First-principles data

crystal & symmetry & case & method & remark & E$_{surf}$ [J m-2] \\
\hline
LiCaMgAlS4 & Pc & (110) surface & DFT-r2SCAN & - & 0.6 \\
BaMgMo3O8 & P63mc & (0001) surface & DFT-r2SCAN & may be polar & 0.7 \\
monoclinic Rb$_{2}$K$_{4}$O & P2$_{1}$/m, monoclinic & (010) facet & DFT-r2SCAN & - & 0.1 \\
monoclinic HfSnO$_{4}$ & P2/c, monoclinic & (110) facet & DFT-r2SCAN & - & 1.5 \\
Cd2PCl & I-42d & (110) surface & r2SCAN+rVV10 & - & 0.5 \\
orthorhombic NaPtAlO$_{4}$ & Imma, orthorhombic & (103) facet & DFT-r2SCAN & may be polar & 1.6 \\
shandite-type Pd$_{3}$Tl$_{2}$S$_{2}$ & - & (0001) facet & DFT-r2SCAN & - & 0.3 \\
orthorhombic BaTe$_{2}$O$_{6}$ & Cmcm, orthorhombic & (130) facet & r2SCAN+rVV10 & - & 1.0 \\
orthorhombic Cs$_{2}$Au$_{3}$ & Immm, orthorhombic & (001) facet & DFT-r2SCAN & - & 0.2 \\
tetragonal Au$_{2}$InAlTe$_{4}$ & I$\bar{4}$, tetragonal & (101) facet & DFT-r2SCAN & perhaps lowered by a distortion & 0.2 \\
hexagonal TaCuSi & P$\bar{6}$2m, hexagonal & (20$\bar{2}$1) facet & DFT-r2SCAN & - & 2.0 \\
orthorhombic Cs$_{2}$Te$_{3}$ & Cmc2$_{1}$, orthorhombic & (101) facet & r2SCAN+rVV10 & - & 0.3 \\
cubic HfNiGe & F$\bar{4}$3m, cubic & (111) facet, spin-unpolarized & r2SCAN+rVV10 & - & 2.4 \\
AuGa5Te8 & P-42m & (001) surface & r2SCAN+rVV10 & may be polar & 0.3 \\
rhombohedral Ru$_{3}$OsSi$_{4}$ & R3, rhombohedral & (10$\bar{1}$0) facet & DFT-r2SCAN & may be polar & 2.5 \\
monoclinic Na$_{3}$SnCl$_{7}$ & Cm, monoclinic & (11$\bar{1}$) facet & r2SCAN+rVV10 & - & 0.2 \\
monoclinic Ti$_{4}$N$_{3}$ & P2/c, monoclinic & (111) facet & DFT-r2SCAN & - & 2.3 \\
orthorhombic OsGaAl & Fdd2, orthorhombic & (113) facet & DFT-r2SCAN & may be polar & 2.0 \\
tetragonal LiBa$_{2}$GaP$_{2}$H$_{2}$ & P$\bar{4}$m2, tetragonal & (112) facet & DFT-r2SCAN & - & 0.6 \\
Mg2HgSe3 & P3m1 & (10-10) surface & DFT-r2SCAN & - & 0.5 \\
hexagonal Pt$_{6}$SbAsTe$_{2}$ & P$\bar{6}$m2, hexagonal & (10$\bar{1}$3) facet & r2SCAN+D4 & - & 0.9 \\
orthorhombic Cr$_{9}$C$_{7}$N$_{2}$ & Amm2, orthorhombic & (091) facet, spin-unpolarized & DFT-r2SCAN & - & 3.6 \\
trigonal Co$_{4}$Al$_{2}$O$_{9}$ & P$\bar{3}$c1, trigonal & (01$\bar{1}$1) facet, spin-unpolarized & DFT-r2SCAN & - & 2.4 \\
cubic NaPbPt$_{6}$O$_{8}$ & Pm$\bar{3}$, cubic & (100) facet, different surface termination & DFT-PBEsol & - & 1.7 \\
rhombohedral Mg$_{4}$P$_{6}$N$_{12}$Te & R3m, rhombohedral & (40$\bar{4}$1) facet & DFT-r2SCAN & may be polar & 1.8 \\
cubic MgBeSi & F$\bar{4}$3m, cubic & (100) facet & DFT-r2SCAN & - & 1.3 \\
Ga4Sb3As & I-42m & (101) surface & DFT-r2SCAN & - & 0.7 \\
(001) Cs3AlBi2 surface & C2/m & - & r2SCAN+rVV10 & - & 0.2 \\
trigonal W$_{2}$Se$_{3}$S & P3m1, trigonal & (11$\bar{2}$0) facet & r2SCAN+rVV10 & - & 1.8 \\
tetragonal WRe & P4/nmm, tetragonal & (114) facet & DFT-r2SCAN & - & 3.4 \\
rhombohedral SrThAsP & R3m, rhombohedral & (11$\bar{2}$0) facet & r2SCAN+rVV10 & - & 1.4 \\
Sr2AuSb & Fm-3m & (110) surface & r2SCAN+rVV10 & - & 0.7 \\